Computed values

According to PBEsol with a finer k-mesh on r²SCAN+rVV10 geometries, a shorted capacitor of tetragonal (P4mm) PbTiO3 (001) on SrO-ended SrRuO3(001) and under SrO-ended SrVO3(001) (17 cation planes thick, ending in TiO2, cubic perovskite SrRuO3 and cubic perovskite SrVO3 strained to fit the film, abrupt single-domain model, polarized away from the top interface) (remark: the same calculation in HSE06 missed its lab check; carriers spilled into the film in r2SCAN+rVV10, so barriers and fields reflect a pinned band edge, not the interface) has a φ_Bn at the interface where P points from the electrode into the film of 0.84 eV, a Schottky barrier for electrons Φ_Bn (P toward the contact) of -0.21 eV, a hole SBH at the interface on the tail side of the polarization vector of 0.77 eV and a hole Schottky barrier height with polarization pointing toward the interface of 1.82 eV.
At the PBEsol with a finer k-mesh on r²SCAN+rVV10 geometries level, (001)-oriented monoclinic P21/c HfO2 between two Ta-ended TaN(111) electrodes, short-circuited (8 cation planes thick, clamped to the polar phase's lattice, twofold axis a along the polar phase's long axis, rock-salt TaN strained to fit the film, abrupt single-domain model) (remark: the same calculation in HSE06 missed its lab check) shows a Schottky barrier for electrons, averaged over the two electrodes of 0.51 eV and a two-interface average hole barrier Φ_h of 3.54 eV.